{"compound": "Fr4NaLi3Te4", "space_group": "#121", "method": "r2SCANh", "remark": "doubtful: it includes the strain energy of another functional's geometry", "enthalpy of mixing ΔH_mix from the P4/nmm end members FrNaTe and FrLiTe [meV atom⁻¹]": 7.056}